First-principles data

Calculations on the gas-phase reaction InH2(vinyl) → InH3 + C2H2 with r²SCAN-D4//PBE0-D3(BJ) (remark: not checked against measurements) yield an activation enthalpy at 298 K (one step) of 197.1 kJ/mol.

Calculations on a-In-Ga-Zn-O (In:Ga:Zn = 5:1:3) containing an H_i defect with hybrid DFT (HSE06) (remark: a learned potential made the glass; not checked against measurements; the RPA puts such levels lower in energy) yield a standard deviation over samples of the transition level (+1/-1, between each charge's most stable site, counting only the hydride at -1) of 0.16 eV.

With transition-state theory on rev-vdW-DF2//r²SCAN+rVV10, we obtain for the reaction O-H* + MoO2Cl2 → O-MoO2Cl* + HCl at a full inhibitor layer of (dimethylamino)trimethylsilane (bound by SiMe3(NMe2) + H* → SiC3H9* + C2H7N; 2.5 per nm²), less one molecule per cell, on (101)-oriented α-cristobalite SiO₂ with single ≡Si–OH groups at a surface concentration of 4.9 nm⁻² (surface cell area 1.63 nm², p = 10 Pa) (remark: not checked against measurements; with estimated vibrations) a Arrhenius activation energy of the reaction from the adsorbed state (400 °C) of 0.79 eV, a log10 of the rate constant of the reaction from the adsorbed state in s⁻¹ (400 °C) of 7.3, a log10 of the reverse rate constant in s⁻¹ (400 °C) of 10.6 and a log10 of the reaction probability per collision (400 °C) of -6.5.

Calculations on a Ga atom (neighbours O at 1.81, 1.85, 1.85 and 1.99 Å; nearest metal In at 3.05 Å; 2.32 Å from the defect) at an O vacancy (charge +2; the missing O was bonded to 1 In and 2 Ga; nearest metals Ga at 2.3 Å, Ga at 2.4 Å, In at 2.4 Å, Ga at 3.1 Å and Ga at 3.1 Å) in amorphous oxide of In and Ga in the atomic ratio 2:1 with DFT (r2SCAN) (remark: such values missed their lab check; a learned potential made the glass; the structure isn't a minimum in HSE06; includes a lasting rearrangement of the glass) yield a quadrupole coupling C_Q of ⁷¹Ga of 30.8 MHz and a field-gradient asymmetry η of 0.18.

With PBEsol ΔSCF on r²SCAN+rVV10 geometries, we obtain for a C atom (in CO; bonded to O, and to O and In of the surface) of reacted CO (turned into CHO2 (with OH from the slab, on In and Zn)) on amorphous InGaZnO4 with 6.9 OH per nm² (coverage 0.86 per nm²) (remark: not checked against measurements; one small patch, and a learned potential made the glass; the surface is metastable, as it has a lower form; other products may be lower; less sure, as electrons probably drifted into a level that the hole pulls down) a core-level C 1s binding-energy shift (relative to C bonded to O in gaseous CO) of -3.60 eV.

With DFT (r2SCAN), we obtain for N on O's site in amorphous In-Zn oxide (In:Zn = 1:1) (mean over sites) (remark: a learned potential made the glass; not checked against measurements, and a related check on crystals missed; a single hole may be bound too weakly) a transition level below conduction band (+1/0) of 0.47 eV, a transition level below conduction band (0/-1) of 0.19 eV, a transition level above valence band (+1/0) of 0.42 eV and a transition level above valence band (0/-1) of 0.71 eV.

With r²SCAN+rVV10 with PBEsol's Born charges and ε∞, we obtain for a (110)-oriented SrTiO₃/BaTiO₃ perovskite superlattice (1 and 3 cation planes in turn, stress-free, space group Pm, pseudocubic axes a ≤ b, single domain at 0 K and fixed strain) (remark: this method missed its lab check; the cell is polar, so this may be a frozen ferroelectric's response; omits the quantum motion that keeps real SrTiO3 non-polar) a lowest principal static permittivity of 39.1, a middle principal static permittivity of 72.5 and a highest principal static permittivity of 100.

With ωB97M-V//ωB97X-D3(BJ), we obtain for the gas-phase dissociation HfCpF2⁺ → HfCpF⁺ + F (remark: not checked against measurements) a dissociation energy at 0 K of 6.53 eV.

Calculations on the gas-phase dissociation IrCp(CO)(NCMe) → IrCp(CO) + MeCN (NCMe: acetonitrile) with PBE0-D3(BJ)//ωB97X-D3(BJ) (remark: not checked against measurements; a ground state's spin is unsure) yield a bond dissociation energy at 0 K of 1.73 eV.

With RPBE//r²SCAN+rVV10, we obtain for the reaction BH2* → BH* + H* (decomposition of an adsorbed fragment; the group's H moves to a surface Si atom that is three or more bonds from its site, and its B atom bonds to a surface Si atom that is two bonds from its site) at the two atoms of one dimer (Si-BH2 and Si-H) on otherwise clean Si(001)-2×1 with an in-plane strain of −1.5% (periodic surface cell, 2.29 nm²) (remark: not checked against measurements; the initial surface has a lower form; the surface rearranged as it relaxed) a reaction energy (to the product, at the best site found) of -0.90 eV.

With DFT (r2SCAN), we obtain for a Zn vacancy close to the interface between an amorphous Al₂O₃ layer and the amorphous InGaZn₄O₇ beneath it (2.4 angstroms inside the InGaZn₄O₇ (amorphous) from interface 1) (remark: one site in one model; one charge is only metastable; the glass itself may hold the carrier; includes a wider rearrangement of the stack; the same calculation in HSE06 missed its lab check) a transition level above valence band of amorphous InGaZn4O7 (0/-2) of -0.25 eV.

Calculations on the reaction Ru(EtCp)2 → C14H17Ru* + H* (by C-H scission; Ru(EtCp)2 = bis(ethylcyclopentadienyl)ruthenium) at a full inhibitor layer of butylamine (bound by BuNH2 → C4H10N* + ½ H2; 2.5 per nm²) on bare Ru(0001) (1.57 nm² cell) with optB88-vdW//r²SCAN+rVV10 (remark: not checked against measurements) yield a reaction energy (from the separated reactants to the adsorbed products) of -0.50 eV.

Calculations on Asᵢ in GaAs (charge 0, spin 1/2, about Cs symmetry, nucleus: Ga with 5 As at 2.44 to 2.72 Å, 2.72 Å from the atom with the most spin, mean of 2 alike) with hybrid DFT (HSE06) (remark: the isotropic part lacks core polarization) yield an isotropic ⁶⁹Ga hyperfine coupling a of -85.9 MHz and an axial ⁶⁹Ga hyperfine coupling b (A∥ = a + 2b) of -3.55 MHz.

With DFT (r2SCAN), we obtain for Zn(Al) in ordered In₀.₁₂₅Al₀.₈₇₅N [#8] (ordered-alloy cell, site 4b, N coordination number 4, mean interatomic distance to these N atoms 1.90 Å) a Bader charge of the Zn atom (defect charge -1) of 1.09 e.

With optB88-vdW//PBE0-D3(BJ), we obtain for the gas-phase reaction WF5 → WF4 + F a reaction enthalpy at 298 K of 469.3 kJ/mol.

Calculations on layered hexagonal (held flat) AlN with Gd on 16.7% of the cation sites (clamped to the wurtzite phase's (0001) plane at -1% biaxial strain, one quasi-random Al40Gd8N48 cell) with r²SCAN+rVV10 (remark: not checked against measurements) yield a lattice constant a of 3.195 Å and a lattice constant c of 4.878 Å.